Simulation summary

Calculations on the reaction Ru(CH2CHCH2)2(cod)* + O* → Ru(CH2CHCH2)(CH2CHCH)(cod)* + OH* on Ru(0001) precovered with 7.5 O per nm² (1.59 nm² cell, cod: 1,5-cyclooctadiene) with optB88-vdW//rev-vdW-DF2 (remark: the same calculation in rev-vdW-DF2 missed its lab check on clean surfaces' barriers) yield an activation barrier with respect to the separately adsorbed reactants of 1.38 eV.
With r²SCAN+rVV10//rev-vdW-DF2, we obtain for the reaction Rh(hfac)(CO)2* + O* → Rh(hfac)(CO)* + CO2* on Rh(111) precovered with 7.6 O per nm² (1.57 nm² cell, hfac: hexafluoroacetylacetonate) (remark: the same calculation in rev-vdW-DF2 missed its lab check on clean surfaces' barriers; the layer rearranges into a higher form than its reference, and a lower one may exist; the layer has a lower arrangement that the search missed; the search may have missed a lower arrangement of the layer; the barrier may be too low, as DFT didn't follow the whole path; DFT didn't follow the whole path; the slab's lower magnetic state isn't used) an activation barrier with respect to the separately adsorbed reactants of 1.46 eV.
With r²SCAN+rVV10//rev-vdW-DF2, we obtain for the reaction Mo(PhMe)2* + O* → Mo(PhMe)* + cyclo[C(CH3)(O)CHCHCHCHCH]* on Mo(110) precovered with 9.1 O per nm² (1.75 nm² cell) (remark: the same calculation in rev-vdW-DF2 missed its lab check on clean surfaces' barriers; includes a transfer of charge that depends on the cell, and is probably overstated; the path may rise further; only an estimate, as no saddle converged) an activation barrier with respect to the separately adsorbed reactants of 2.46 eV.
With RPBE//rev-vdW-DF2, we obtain for the surface reaction CHC* + O* ⟶ C2* + OH* on the Ir(100) slab an activation barrier with respect to the separately adsorbed reactants of 1.28 eV.